Th₂₇As₂O₅₁ (space group I-4m2)
functional: r2SCAN meta-GGA
formation enthalpy: -4.0 eV/atom

In(OH)₃ (space group R-3)
functional: r2SCAN meta-GGA
formation enthalpy: -1.4 eV/atom
experiment: In(OH)3 (Im-3): formation enthalpy = -895 kJ/mol (298 K)

delafossite AgAlO₂ (space group R-3m)
functional: r2SCAN meta-GGA
formation enthalpy: -2.2 eV/atom

intermetallic Ca₅Pt₂Bi (space group I4/mcm)
functional: r2SCAN meta-GGA
formation enthalpy: -0.9 eV/atom

intermetallic La₂ScIn (space group Fm-3m)
functional: GGA-PBE
formation enthalpy: -0.2 eV/atom

strontium yttrium cobalt oxide (Sr₃YCoO₆) (space group R-3c)
functional: r2SCAN meta-GGA
formation enthalpy: -2.9 eV/atom

PbVO₃Cl (space group Pca2₁)
functional: r2SCAN+rVV10
formation enthalpy: -2.1 eV/atom

CuAlHfSe4 (space group I-4)
functional: r2SCAN meta-GGA
formation enthalpy: -0.9 eV/atom

cesium calcium fluoride (Cs₂CaF₄) (space group I4/mmm)
functional: r2SCAN meta-GGA
formation enthalpy: -3.5 eV/atom

cesium copper sulfide (CsCu₄S₃) (space group P4/mmm)
functional: GGA-PBE
formation enthalpy: -0.4 eV/atom

Th₂N₃H (space group P3m1)
functional: r2SCAN+rVV10
formation enthalpy: -1.6 eV/atom

intermetallic PuNi (space group Cmcm)
functional: r2SCAN meta-GGA
formation enthalpy: -0.2 eV/atom

calcium erbium hydride (Ca₂ErH₃) (space group P3m1)
functional: r2SCAN meta-GGA
formation enthalpy: -0.5 eV/atom

intermetallic LaCu₅ (space group Cmcm)
functional: GGA-PBE
formation enthalpy: -0.1 eV/atom
experiment: LaCu5 (P6/mmm): formation enthalpy = -75.7 kJ/mol (298 K)

intermetallic HfRhAu₂ (space group Pmmn)
functional: r2SCAN meta-GGA
formation enthalpy: -0.6 eV/atom

cesium yttrium zinc selenide (CsYZnSe₃) (space group Cmcm)
functional: r2SCAN meta-GGA
formation enthalpy: -1.7 eV/atom